First-principles data

We ran HSE on Te(Sb) in ordered AlSb0.125As0.875 (F-43m, #216) (alloy with ordered site occupancies) and found that its distance from the Te atom to its nearest neighbour, Al (charge +1) is 2.67 Å and its displacement of the Te atom from the lattice site (charge +1) is 0.01 Å.